Computed values

r2SCAN+rVV10 run on Ti4N2PSb in P-6m2, O on the P site (OP), on 1 of 4 sublattice sites finished: density of states within about 0.4 eV of the Fermi level = 0.534 states/eV per atom
optB86b-vdW run on molybdenum telluride (MoTe2), Al on the Mo site (AlMo) in a sheet, Al doping level: 25% (remark: doubtful) finished: work function = 4.84 eV
rMS-RPBEl run on lanthanum yttrium ruthenium silicide (LaYRu2Si2) in P4mm, Ti on the Y site (TiY), on 1 of 4 sublattice sites finished: density of states within about 0.4 eV of the Fermi level = 0.593 states/eV per atom
DFT (LDA) run on Y6Ge2As3Se in P-1, neutral As antisite on the Ge site (AsGe), 36-site supercell, all Δμ = 0 relative to the elemental phases (remark: doubtful: it includes the strain energy of another functional's geometry) finished: formation energy = -1.78 eV
r2SCAN+D3(BJ) run on NbGa5Se9 in P1, far pair (remark: doubtful: it includes the strain energy of another functional's geometry) finished: interaction energy of the pair (negative for attraction) = -0.037 eV
optPBE-vdW run on intermetallic Pt2Cu3 in P42/m, (110) face, 8.2 Å thick film finished: work function = 5.03 eV
hybrid DFT (HSE06) run on ordered Hf0.5Zr0.5STe, Sb on the Te site (SbTe) in a sheet, Sb doping level: 12.5% (remark: doubtful) finished: work function = 5.45 eV
WC run on ordered Sr1.5Ca0.5SnO4 in Amm2 (remark: doubtful: it includes the strain energy of another functional's geometry) finished: energy of mixing from Sr2SnO4 and Ca2SnO4 in the I4/mmm structure = 6.474 meV/atom
PBEsol+D3(BJ) run on La2OS2, thin (010)-oriented layer, ca. 8 Å thick, in the ordered crystal's own setting finished: electron affinity = 2.81 eV
SG4 run on Ti2MoBi in P4/mmm, Ta substituting for Ti, 1 in 16 finished: density of states within about 0.4 eV of the Fermi level = 0.764 states/eV per atom
DFT (PBEsol) run on intermetallic Sc2VPt9 in P4/mmm finished: density of states within about 0.4 eV of the Fermi level = 0.620 states/eV per atom, spin polarisation near the Fermi level = 22.46 %
DFT (PBEsol) run on barium gadolinium gold selenide (BaGdAuSe3) in Cmcm, neutral Se vacancy defect (VSe) (next to 2 Au, 2 Ba and 2 Gd), 36-atom simulation cell finished: calculated widest gap near the Fermi level = 0.980 eV, calculated gap between filled and empty levels = 0.980 eV
hybrid DFT (HSE06) run on SrAuP in P213, (001) surface, 13.1 Å film finished: calculated smallest direct gap = 1.039 eV
DFT (LDA) run on ordered Hf0.5Zr0.5Zn2 in F-43m, Y on the Hf site (YHf), on 1 of 4 sublattice sites finished: density of states within about 0.4 eV of the Fermi level = 0.910 states/eV per atom
HISS+SOC run on barium thallium antimonide (BaTlSb) in P63mc, (11-20) face, 9.7 Å thick film finished: calculated band gap = 0.99 eV
hybrid DFT (HSE06) run on La2TaN3O in Immm, (100) face, 7.9 Å thick film finished: ionization energy = 3.41 eV
r2SCAN+D3(BJ) run on 2Ha-TaSe2, Ge on the Ta site (GeTa), on 1 of 8 sublattice sites (remark: doubtful: the cells may differ in a second way, such as a distortion that only some of them made, so their differences needn't come from the stated change) finished: density of states within about 0.4 eV of the Fermi level = 0.561 states/eV per atom
DFT (r2SCAN) run on Ba2ZrTiO6 in P4mm, neutral O vacancy (next to 1 Ti and 1 Zr), 30-atom cell (remark: doubtful: the moment doesn't fit the electron count, so bands are partly filled on this k-mesh) finished: net spin moment of the cell = 1.694 μB, largest spin moment on one atom = 0.217 μB
SOGGA run on strontium lead sulfide (SrPb3S4) in Cmmm, neutral Pb vacancy defect (VPb) (site 1 of 2), 32-site supercell, all Δμ = 0 relative to the elemental phases (remark: doubtful: it includes the strain energy of another functional's geometry) finished: formation energy = 3.09 eV
PET-OMat-S (machine-learned potential) run on Cu2AsCl in P3m1, (11-20) surface, 10.0 Å film finished: surface energy = -0.07 J/m²
DFT (r2SCAN) run on orthorhombic BaGe2 finished: lattice constant a = 9.173 Å, lattice constant b = 6.846 Å, lattice constant c = 11.70 Å
DFT (LDA) run on intermetallic Mg3ZnIn in C2/m, (001) face, 9.3 Å thick film finished: work function = 4.35 eV
rev-vdW-DF2 run on hcp Al, (10-11) face, 10.9 Å thick film finished: density of states within about 0.2 eV of the Fermi level = 0.479 states/eV per atom
optPBE-vdW run on ZrTi2Pd3GeSi2 in Cm (remark: doubtful: it includes the strain energy of another functional's geometry) finished: energy of mixing from Ti3Pd3GeSi2 and Zr3Pd3GeSi2 in the Imm2 structure = 9.669 meV/atom